When the recoil ejection of Cl from the surface of initially clean Si(100)-p(2×2) (asymmetric dimers) with 13.5 Cl/nm² added (kick along the outward normal to the Cl atom, which has 1 Cl-Si bond to the surface and is outermost, 1.18 nm² cell at 0 K, one trajectory after a recoil of 5.748 eV) is calculated with r2SCAN molecular dynamics, the instantaneous E_k of Cl in the surface-normal direction at 9.63 fs is 4.70 eV, the instantaneous E_k of Cl in the surface-normal direction at 21.14 fs is 3.20 eV, the instantaneous E_k of Cl in the surface-normal direction at 35.3 fs is 1.98 eV, the instantaneous E_k of Cl in the surface-normal direction at 50.11 fs is 1.19 eV, the instantaneous E_k of Cl in the surface-normal direction at 72.48 fs is 0.70 eV and the instantaneous E_k of Cl in the surface-normal direction at 104.28 fs is 0.43 eV.